Simulation summary

1. titanium iron arsenide TiFe₄As₂ [P4₂/mnm]: r²SCAN maximum local moment m_max 2.60 μ_B, spontaneous magnetization 1.16 T, abs((N_↑ − N_↓)/(N_↑ + N_↓)) at E_F 55 %, E(lowest non-FM order) − E(FM) 35 meV per magnetic atom
2. CsLa2Br4Cl [I4/mcm]: r²SCAN high-frequency dielectric constant ε_∞ (r2SCAN) 10.19
3. Ti2FeNi2Sn2 [I-42d]: PBE average volume per atom 16 A^3/atom
4. iron cobalt germanide Fe₂CoGe [P4/nmm]: r²SCAN ρ 8.70 g cm⁻³, decomposition energy (negative if stable) 26 meV per atom, cohesion energy 4.60 eV atom⁻¹, electronic DOS g(E_F) 0.57 per eV per atom
5. barium iodide BaI₂ [P6̄2m]: PBE E_f -1.8 eV atom⁻¹ [experiment: BaI2 (C23, Pnma): formation enthalpy = -605.4 kJ/mol (298 K)]
6. SbAsS3 [P21/c]: r²SCAN net spin moment 0.0 μB per atom
7. ZrPtBe2 [Fm-3m]: r²SCAN ρ 9.72 g cm⁻³, decomposition energy (negative if stable) 158 meV per atom, cohesion energy 5.32 eV atom⁻¹, electronic DOS g(E_F) 0.44 per eV per atom
8. Ruddlesden-Popper Sr3Fe2O6 [I4/mmm]: r2SCAN+U+rVV10 maximum local moment m_max 3.72 μ_B, spontaneous magnetization 0.00 T, E(lowest non-FM order) − E(FM) -209 meV per magnetic atom
9. CsSiI₃ [R3m]: r2SCAN+rVV10 ρ 4.42 g cm⁻³, decomposition energy (negative if stable) 120 meV per atom, cohesion energy 2.80 eV atom⁻¹
10. NdMg2Pt3In3 [Amm2]: r²SCAN E_f -0.8 eV atom⁻¹
11. Li₅Mg₄Hg intermetallic [P2/m]: r²SCAN ρ 2.79 g cm⁻³, cohesion energy 1.66 eV atom⁻¹, electronic DOS g(E_F) 0.34 per eV per atom
12. potassium cobalt fluoride K₂CoF₅ [P4/mmm]: r²SCAN net spin moment 0.0 μB per atom